1. amorphous HfO2 with 6.7 OH per nm², reaction C2H5O* + H2 → EtOH + H* at a full inhibitor layer of ethanol (bound by EtOH + OH* → C2H5O* + H2O; 5.9 per nm²), 1.19 nm² cell, gas at 10 Pa: transition-state theory on ωB97M-V//r²SCAN+rVV10 (remark: r2SCAN+rVV10 missed its lab check on layers' densities and losses; one patch of a glass that a learned potential made; the reference surface relaxed to a lower form) log10 of the net rate per site in s⁻¹ at 150 °C, ignoring competing reactions -12.1, log10 of the net rate per site in s⁻¹ at 250 °C, ignoring competing reactions -8.7, log10 of the net rate per site in s⁻¹ at 350 °C, ignoring competing reactions -6.8, log10 of the net rate per site in s⁻¹ at 450 °C, ignoring competing reactions -5.5
2. 4H-SiC [P63mc], Cd on Si's site, on the hexagonal site of Si, net spin 2 μB at charge 0 and 1 μB at charge -1: r2SCAN (remark: such values missed their lab check) relaxation energy in charge state 0, from the equilibrium geometry of charge state -1 0.23 eV, Huang-Rhys parameter for charge state 0, from the relaxed geometry of charge state -1 3.9, effective phonon energy ħΩ in charge state 0, along the 0/-1 configuration coordinate 46 meV, relaxation energy in charge state -1, from the equilibrium geometry of charge state 0 0.24 eV, Huang-Rhys parameter for charge state -1, from the relaxed geometry of charge state 0 3.6, effective phonon energy ħΩ in charge state -1, along the 0/-1 configuration coordinate 52 meV
3. the gas-phase dissociation Ti(NH2)3 → Ti(NH2)2 + NH2: PBE0-D3(BJ)//ωB97X-D3(BJ) (remark: not checked against measurements) bond dissociation energy (BDE) at 0 K 3.99 eV
4. amorphous In-Ga-Zn-O (In:Ga:Zn = 1:1:4), O atom (neighbours Ga at 1.83 Å (which has 5 O), Zn at 1.95 Å (4 O), In at 2.06 Å (6 O)), quenched structure 3, no defects, broadening of 1 eV, energy axis shifted so the ZnO peak matches experiment: r²SCAN with a full core hole (remark: such values missed their lab check; a learned potential made the glass) O K-edge absorption onset at a cross section of 0.25 Mb 532.16 eV, center of mass of the O K-edge XAS spectrum between 528 and 548 eV 539.00 eV, X-ray absorption peak energy Ep (O K edge, 1st of 3 peaks) 534.0 eV, O K-edge absorption peak energy (2nd of 3 peaks) 539.9 eV, energy of the 3rd of 3 peaks in the O K-edge XAS spectrum 545.5 eV
5. bare A face of GaAs(111) reconstructed with 2×2 periodicity, reaction SiH4(g) → SiH3* + H* (dissociative adsorption; SiH3 goes to the As atom and H to the Ga atom) at two bonded surface atoms (bare Ga and bare As), 1.66 nm² surface cell: HSE06-D3(BJ)//r²SCAN+rVV10 (remark: not checked against measurements) energy of adsorption before reaction, with negative values for bound states -0.33 eV, energy of reaction, from isolated reactants to product -0.12 eV
6. GaInO4Zn [P2/m, no. 10], complex formed by a substitutional W impurity at the In site and an In monovacancy (W_In–V_In), Ga and Zn ordered in rows, charge +1, spin 1/2, on the In site with 6 O at a mean 2.19 Å and the In site with 6 O at a mean 2.19 Å, about C1 symmetry, nucleus: Zn with 5 O at 1.97 to 2.20 Å, 2.02 Å from the atom with the most spin: HSE06 (remark: the isotropic part lacks core polarization) smallest-magnitude principal value of the ⁶⁷Zn hyperfine tensor -13.9 MHz, ⁶⁷Zn HFC tensor eigenvalue of intermediate magnitude -19.5 MHz, largest-magnitude principal value of the ⁶⁷Zn hyperfine tensor -20.0 MHz
7. diamond cubic Si [Fd-3m], Rh on Si's site, net spin 0 μB at charge +1 and 1 μB at charge 0: DD-r²SCAN + one-dimensional multiphonon theory with HSE06 coupling (remark: other routes probably dominate; such values missed their lab check badly, and real capture can be far faster) direct non-radiative multiphonon capture cross-section for holes at 300 K, defect initially in charge state 0 1.1e-18 cm²
8. GaN(10-10) with 1 ML NH2 atop surface Ga and 1 ML H atop surface N (one per site), band of the symmetric N-H stretch of weakly hydrogen-bonded NH2 bonded to Ga (6 modes per cell), cell area 1.0 nm²: r²SCAN+rVV10 position of the band's lowest-lying mode in the harmonic approximation 3390 cm⁻¹, harmonic wavenumber of the highest mode in the band 3407 cm⁻¹
9. rhombohedral perovskite AlLaO3, substitutional Mg impurity at the Al site (Mg_Al), charge-state-specific ground-state geometry: HSE06 (remark: rough, as the host's stress is far from linear; not checked against measurements) formation energy change ΔE_form at the VBM for defect charge -1 and a -1.5% hydrostatic change in cell volume 137 meV, formation energy change ΔE_form at the VBM for defect charge -1 and a +1.5% hydrostatic change in cell volume -137 meV, formation enthalpy change of the defect in charge state -1 with +2% equibiaxial strain in the (001) plane, Fermi energy at the valence-band edge -400 meV, change in defect formation energy at -1% strain under uniaxial stress along [100] for charge state -1, most favorable orientation, Fermi level at the VBM -48 meV, change in defect formation energy at +1% strain under uniaxial stress along [100] for charge state -1, most favorable orientation, Fermi level at the VBM -70 meV
10. amorphous SiO2 with 4.1 OH per nm², reaction OH* + HexSH → C6H13S* + H2O (HexSH = hexanethiol), 1.45 nm² cell: ωB97M-V//r²SCAN+rVV10 (remark: r2SCAN+rVV10 missed its lab check on barriers; one patch of a glass that a learned potential made; the slab has a lower form) Ea from the adsorbed state 1.59 eV, TS energy relative to separated reactants 0.54 eV
11. electron-impact cracking of PH2Br gas to PHBr⁺ + H + 2e⁻: B2GP-PLYP-D3(BJ)//ωB97X-D3(BJ) (remark: not checked against measurements) reaction threshold energy from thermochemistry at 0 K 12.07 eV
12. CH2C(CH2)NC(CH2)N* → CH2C(CH2)N* + CH2CN* on Ni-terminated δ-Ni2Si(100) (b < a < c): rev-vdW-DF2 (remark: this method missed its lab check) energy barrier for the surface reaction from the adsorbed initial state 1.05 eV
13. CuAu-ordered AlAs2Ga [P-4m2, no. 115], substitutional C impurity at the Ga site (C_Ga), ordered alloy: r2SCAN Bader charge of the C atom in charge state +1 -0.81 e, Bader charge of the C atom in charge state 0 -0.71 e, Bader charge of the C atom in charge state -1 -0.89 e
14. AlN(0001), with three F for every four top Al atoms, band of the Al-F stretch of F bonded to Al (3 modes per cell), 1.0 nm² cell: r²SCAN+rVV10 (remark: the slab has an unscreened polarization field) position of the band's lowest-lying mode in the harmonic approximation 793 cm⁻¹, harmonic wavenumber of the highest mode in the band 820 cm⁻¹, harmonic infrared absorption frequency for surface-normal polarisation 820 cm⁻¹, harmonic frequency ω as probed by a surface-parallel IR field 793 cm⁻¹
15. surface step CH3CH2CH2CH(ads) → CH3CH2CH2C(ads) + H(ads) on CsCl-structured RuSi(110) with mixed Ru/Si termination: harmonic transition-state theory on rev-vdW-DF2 (remark: this method missed its lab check on barriers) log₁₀ of the forward rate constant kf (s⁻¹) at 200 °C 12.0, log₁₀ of the forward rate constant kf (s⁻¹) at 300 °C 12.3, log₁₀ of the forward rate constant kf (s⁻¹) at 400 °C 12.4, lg(k_rev/s⁻¹) at 300 °C, site-normalised, unit coverages 9.9
16. gas-phase reaction Al(CH3)I2 → AlI + CH3I: PBE0-D3(BJ) (remark: not checked against measurements) ΔrH(298 K) 264.1 kJ mol⁻¹, entropy of reaction at 298 K and 1 bar 135 J/(mol K)